amorphous Ga-Zn mixed oxide with a molar Ga-to-Zn ratio of 1:2, O atom (bonded to 2 Ga and 1 Zn; 3.02 Å from the defect) at interstitial H (charge -1; as H on metal; nearest metals Ga at 1.6 Å, Zn at 1.7 Å, Zn at 2.8 Å, Ga at 3.1 Å and Zn at 3.4 Å) / LAK on r2SCAN geometries (remark: such values missed their lab check; a learned potential made the glass; usually not the lowest form at this charge; includes a lasting rearrangement of the glass) / nuclear quadrupole coupling constant C_Q of ¹⁷O: 4.83 MHz
amorphous In-Zn mixed oxide with a molar In-to-Zn ratio of 1:2, O atom (bonded to 2 In and 2 Zn; 3.00 Å from the defect) at interstitial H (charge -1; as H on metal; nearest metals Zn at 1.7 Å, Zn at 1.8 Å, In at 2.9 Å, Zn at 3.0 Å and Zn at 3.2 Å) / LAK on r2SCAN geometries (remark: such values missed their lab check; a learned potential made the glass; usually not the lowest form at this charge) / nuclear quadrupole coupling constant C_Q of ¹⁷O: 2.19 MHz
amorphous Ga-Zn mixed oxide with a molar Ga-to-Zn ratio of 2:1, O atom (bonded to 2 Ga and 1 Zn; 3.50 Å from the defect) at an O vacancy holding one H (charge +1; as H on metal; the missing O was bonded to 2 Ga and 2 Zn; nearest metals Ga at 1.7 Å, Ga at 2.2 Å, Zn at 2.5 Å, Zn at 2.5 Å and Zn at 2.9 Å) / HSE06 on r2SCAN geometries (remark: such values missed their lab check; a learned potential made the glass) / nuclear quadrupole coupling constant C_Q of ¹⁷O: 4.32 MHz
amorphous In-Ga-Zn oxide (In:Ga:Zn = 3:2:1), O atom (bonded to 3 In; to 2 In and 1 Ga without the defect; 3.46 Å from the defect) at an O vacancy (charge +2; the missing O was bonded to 1 In and 2 Ga; nearest metals Ga at 1.9 Å, Ga at 2.1 Å, In at 2.1 Å, In at 3.3 Å and Ga at 3.5 Å) / DFT (r2SCAN) (remark: such values missed their lab check; a learned potential made the glass; includes a lasting rearrangement of the glass) / nuclear quadrupole coupling constant C_Q of ¹⁷O: 5.84 MHz / electric field gradient asymmetry parameter: 0.73
amorphous In-Zn oxide (In:Zn = 2:1), O atom (of a hydroxyl; neighbours Zn at 2.12 Å (which has 4 O), In at 2.13 Å (5 O), In at 2.25 Å (6 O); H at 1.023 Å; 1.02 Å from the defect) at interstitial H (charge +1; as a hydroxyl; nearest metals In at 2.6 Å, In at 2.7 Å, In at 2.7 Å, Zn at 2.8 Å and In at 2.9 Å) / HSE06 on r2SCAN geometries (remark: such values missed their lab check; a learned potential made the glass; includes a lasting rearrangement of the glass) / nuclear quadrupole coupling constant C_Q of ¹⁷O: -3.07 MHz / electric field gradient asymmetry parameter: 0.21
amorphous multicomponent oxide with In, Ga and Zn cations in a mole ratio of 2:1:2, O atom (bonded to 2 In and 1 Zn at 1.98 to 2.09 Å), undefected host, quenched structure no. 7 / LAK on r2SCAN geometries (remark: such values missed their lab check; a learned potential made the glass) / nuclear quadrupole coupling constant C_Q of ¹⁷O: 4.01 MHz
amorphous Ga-Zn mixed oxide with a molar Ga-to-Zn ratio of 5:1, O atom (bonded to 3 Ga and 1 Zn at 1.90 to 2.29 Å), undefected host, quenched structure no. 7 / r2SCAN with semicore states (remark: such values missed their lab check; a learned potential made the glass) / nuclear quadrupole coupling constant C_Q of ¹⁷O: -3.65 MHz
amorphous In-Ga mixed oxide with a molar In-to-Ga ratio of 1:1, O atom (bonded to 1 In and 2 Ga; 2.52 Å from the defect) at an O vacancy holding one H (charge +1; as H on metal; the missing O was bonded to 1 In and 2 Ga; nearest metals Ga at 1.6 Å, In at 2.2 Å, Ga at 2.8 Å, In at 3.4 Å and Ga at 3.6 Å) / HSE06 on r2SCAN geometries (remark: such values missed their lab check; a learned potential made the glass; includes a lasting rearrangement of the glass) / nuclear quadrupole coupling constant C_Q of ¹⁷O: 6.49 MHz
amorphous In-Zn mixed oxide with a molar In-to-Zn ratio of 1:5, O atom (bonded to 1 In and 3 Zn; 2.96 Å from the defect) at an O vacancy with one H 4.0 Å away (charge -1; as H on metal; the missing O was bonded to 4 Zn; the metals nearest to the vacant site are In at 1.9 Å, Zn at 2.0 Å, Zn at 2.0 Å, Zn at 2.0 Å and In at 3.2 Å) / LAK on r2SCAN geometries (remark: such values missed their lab check; a learned potential made the glass; it may ionize in a larger cell; metals trap two of the electrons, and in HSE06 such forms are almost never as stable as charge +1) / nuclear quadrupole coupling constant C_Q of ¹⁷O: 3.11 MHz
amorphous multicomponent oxide with In, Ga and Zn cations in a mole ratio of 1:3:2, O atom (bonded to 1 In and 2 Ga at 1.79 to 2.17 Å), undefected host, quenched structure no. 8 / r2SCAN with semicore states (remark: such values missed their lab check; a learned potential made the glass; the sign means little, as η is near 1) / nuclear quadrupole coupling constant C_Q of ¹⁷O: -5.46 MHz
amorphous multicomponent oxide with In, Ga and Zn cations in a mole ratio of 2:1:1, O atom (bonded to 3 In and 1 Zn; 3.94 Å from the defect) at interstitial H (charge +1; as a hydroxyl; nearest metals Zn at 2.5 Å, In at 2.6 Å, Zn at 2.7 Å, Ga at 2.9 Å and Zn at 2.9 Å) / HSE06 on r2SCAN geometries (remark: such values missed their lab check; a learned potential made the glass; includes a lasting rearrangement of the glass; the sign means little, as η is near 1) / nuclear quadrupole coupling constant C_Q of ¹⁷O: -1.26 MHz
amorphous In-Ga mixed oxide with a molar In-to-Ga ratio of 3:1, O atom (bonded to 3 In; 3.05 Å from the defect) at an O vacancy (charge +2; the missing O was bonded to 3 In and 1 Ga; nearest metals In at 2.2 Å, Ga at 2.2 Å, In at 2.3 Å, In at 2.5 Å and In at 3.3 Å) / LAK on r2SCAN geometries (remark: such values missed their lab check; a learned potential made the glass; the structure isn't a minimum in HSE06) / nuclear quadrupole coupling constant C_Q of ¹⁷O: 3.60 MHz
amorphous In-Ga-Zn oxide (In:Ga:Zn = 4:1:1), O atom (bonded to 3 In; 3.33 Å from the defect) at an O vacancy holding one H (charge -1; as H on metal; the missing O was bonded to 4 In; nearest metals In at 1.8 Å, In at 2.1 Å, In at 2.5 Å, In at 2.5 Å and Ga at 3.4 Å) / HSE06 on r2SCAN geometries (remark: such values missed their lab check; a learned potential made the glass; it may ionize in a larger cell; metals trap two of the electrons, and in HSE06 such forms are almost never as stable as charge +1) / nuclear quadrupole coupling constant C_Q of ¹⁷O: 5.85 MHz
amorphous Ga-Zn mixed oxide with a molar Ga-to-Zn ratio of 1:5, O atom (bonded to 4 Zn; 3.78 Å from the defect) at interstitial H (charge +1; as a hydroxyl; nearest metals Zn at 2.3 Å, Zn at 2.4 Å, Zn at 2.4 Å, Ga at 2.6 Å and Zn at 3.1 Å) / HSE06 on r2SCAN geometries (remark: such values missed their lab check; a learned potential made the glass; includes a lasting rearrangement of the glass) / nuclear quadrupole coupling constant C_Q of ¹⁷O: -1.48 MHz
amorphous In-Ga oxide (In:Ga = 1:2), O atom (bonded to 3 Ga; 3.02 Å from the defect) at an O vacancy with two H 3.5 and 4.1 Å away (charge 0; as two H on metals; the missing O was bonded to 1 In and 2 Ga; the metals nearest to the vacant site are Ga at 2.0 Å, In at 2.0 Å, Ga at 2.3 Å, In at 3.0 Å and In at 3.5 Å) / LAK on r2SCAN geometries (remark: such values missed their lab check; a learned potential made the glass) / nuclear quadrupole coupling constant C_Q of ¹⁷O: 5.04 MHz
amorphous multicomponent oxide with In, Ga and Zn cations in a mole ratio of 1:1:4, O atom (bonded to 1 In and 3 Zn at 2.00 to 2.05 Å), undefected host, quenched structure no. 5 / r2SCAN with semicore states (remark: such values missed their lab check; a learned potential made the glass; the sign means little, as η is near 1) / nuclear quadrupole coupling constant C_Q of ¹⁷O: -3.16 MHz